Simulation summary

r2SCAN predicts that cubic Ca$_{4}$MgCu (space group F$\bar{4}$3m, no. 216) has a principal EFG component V$_{zz}$ at the Mg site of -0.50 ×10²¹ V/m², a (V$_{xx}$ − V$_{yy}$)/V$_{zz}$ at the Mg site of 0.00, an abs(C$_{Q}$) for Mg of 2.40 MHz, a highest nuclear quadrupole resonance frequency of magnesium of 0.721 MHz, a principal EFG component V$_{zz}$ at the Cu site of 2.82 ×10²¹ V/m² and a (V$_{xx}$ − V$_{yy}$)/V$_{zz}$ at the Cu site of 0.00.
r2SCAN gives tetragonal BaZn$_{3}$Ga$_{4}$ (space group P4/mmm, no. 123) a principal EFG component V$_{zz}$ at the Ba site of 3.88 ×10²¹ V/m², a (V$_{xx}$ − V$_{yy}$)/V$_{zz}$ at the Ba site of 0.00, an abs(C$_{Q}$) for Ba of 22.2 MHz, a highest nuclear quadrupole resonance frequency of barium of 11.1 MHz, a principal EFG component V$_{zz}$ at the Ga site of -4.51 ×10²¹ V/m² and a (V$_{xx}$ − V$_{yy}$)/V$_{zz}$ at the Ga site of 0.01.
r2SCAN+U predicts that monoclinic ZnFe$_{2}$AsO$_{4}$ (space group C2/c, no. 15) has a principal EFG component V$_{zz}$ at the Zn site of -16.3 ×10²¹ V/m², a (V$_{xx}$ − V$_{yy}$)/V$_{zz}$ at the Zn site of 0.36, an abs(C$_{Q}$) for Zn of 48.0 MHz, a highest nuclear quadrupole resonance frequency of zinc of 14.0 MHz, a principal EFG component V$_{zz}$ at the As site of -33.4 ×10²¹ V/m² and a (V$_{xx}$ − V$_{yy}$)/V$_{zz}$ at the As site of 0.03.
r2SCAN gives orthorhombic Ni$_{2}$IrZn (space group Cmmm, no. 65) a principal EFG component V$_{zz}$ at the Ni site of -2.10 ×10²¹ V/m², a (V$_{xx}$ − V$_{yy}$)/V$_{zz}$ at the Ni site of 0.65, an abs(C$_{Q}$) for Ni of 8.24 MHz, a highest nuclear quadrupole resonance frequency of nickel of 4.40 MHz, a principal EFG component V$_{zz}$ at the Zn site of -4.32 ×10²¹ V/m² and a (V$_{xx}$ − V$_{yy}$)/V$_{zz}$ at the Zn site of 0.94.
r2SCAN gives Sc4PdAu2Zn (space group R-3m) a principal EFG component V$_{zz}$ at the Pd site of 0.43 ×10²¹ V/m², a (V$_{xx}$ − V$_{yy}$)/V$_{zz}$ at the Pd site of 0.00, an abs(C$_{Q}$) for Pd of 6.90 MHz, a highest nuclear quadrupole resonance frequency of palladium of 2.07 MHz, a principal EFG component V$_{zz}$ at the Zn site of -1.09 ×10²¹ V/m² and a (V$_{xx}$ − V$_{yy}$)/V$_{zz}$ at the Zn site of 0.00.
r2SCAN gives orthorhombic MgGa$_{2}$ (space group Cmmm, no. 65) a principal EFG component V$_{zz}$ at the Mg site of 0.03 ×10²¹ V/m².
r2SCAN gives Sc2MnFeSi2C (space group Cm) a principal EFG component V$_{zz}$ at the Mn site of -4.42 ×10²¹ V/m², a (V$_{xx}$ − V$_{yy}$)/V$_{zz}$ at the Mn site of 0.13, an abs(C$_{Q}$) for Mn of 35.2 MHz, a highest nuclear quadrupole resonance frequency of manganese of 10.5 MHz, a principal EFG component V$_{zz}$ at the Fe site of -4.66 ×10²¹ V/m² and a (V$_{xx}$ − V$_{yy}$)/V$_{zz}$ at the Fe site of 0.07.
r2SCAN predicts that monoclinic AcTiO$_{3}$Cl (space group C2/m, no. 12) has a principal EFG component V$_{zz}$ at the Cl site of -1.12 ×10²¹ V/m², a (V$_{xx}$ − V$_{yy}$)/V$_{zz}$ at the Cl site of 1, an abs(C$_{Q}$) for Cl of 2.21 MHz and a highest nuclear quadrupole resonance frequency of chlorine of 1.27 MHz.
r2SCAN gives orthorhombic Mg$_{2}$Pd$_{5}$Si (space group Pbam, no. 55) a principal EFG component V$_{zz}$ at the Mg site of 0.42 ×10²¹ V/m², a (V$_{xx}$ − V$_{yy}$)/V$_{zz}$ at the Mg site of 0.45, an abs(C$_{Q}$) for Mg of 2.02 MHz, a highest nuclear quadrupole resonance frequency of magnesium of 0.584 MHz, a principal EFG component V$_{zz}$ at the Si site of 2.54 ×10²¹ V/m² and a (V$_{xx}$ − V$_{yy}$)/V$_{zz}$ at the Si site of 0.24.
r2SCAN predicts that ErRh2Si2 (space group I4/mmm) has a principal EFG component V$_{zz}$ at the Rh site of -1.26 ×10²¹ V/m², a (V$_{xx}$ − V$_{yy}$)/V$_{zz}$ at the Rh site of 0.00, a principal EFG component V$_{zz}$ at the Si site of 0.49 ×10²¹ V/m² and a (V$_{xx}$ − V$_{yy}$)/V$_{zz}$ at the Si site of 0.00.
r2SCAN predicts that monoclinic Sc$_{6}$BSe$_{5}$ (space group C2/m, no. 12) has a principal EFG component V$_{zz}$ at the B site of -0.03 ×10²¹ V/m².
r2SCAN predicts that CaIn2N2 (space group R-3m) has a principal EFG component V$_{zz}$ at the Ca site of -0.75 ×10²¹ V/m², a (V$_{xx}$ − V$_{yy}$)/V$_{zz}$ at the Ca site of 0.00, an abs(C$_{Q}$) for Ca of 0.739 MHz, a highest nuclear quadrupole resonance frequency of calcium of 0.158 MHz, a principal EFG component V$_{zz}$ at the In site of -2.64 ×10²¹ V/m² and a (V$_{xx}$ − V$_{yy}$)/V$_{zz}$ at the In site of 0.00.